DFT results

According to TASK, a Ge dangling bond (backed by two O and one Ge) with B in place of the Ge near the interface of GeO2 on Ge(001) (model 2) (1.2 Å into the a-GeO2 from interface 1) (remark: one site in one model; one charge is only metastable; a nearby site is lower; a lower state of another sort isn't counted; the same calculation in HSE06 missed its lab check) has a transition level above valence band of Ge (+2/+1) of -0.54 eV, a transition level above valence band of Ge (+2/0) of -1.00 eV and a transition level above valence band of Ge (+1/0) of -1.46 eV.